Calculated properties

## GaN, defect pair of cadmium incorporated on the gallium sublattice and magnesium incorporated on the gallium sublattice, charge -1, spin 1/2, about Cs symmetry, nucleus: Cd with 4 N at 2.14 to 2.25 Å, part of the defect, 2.25 Å from the atom with the most spin
hybrid DFT (HSE06) results
remark: the isotropic part lacks core polarization
cadmium-111 principal hyperfine constant smallest in magnitude: 284 MHz
¹¹¹Cd principal hyperfine coupling of intermediate magnitude: 437 MHz
largest-magnitude principal value of the ¹¹¹Cd hyperfine tensor: 443 MHz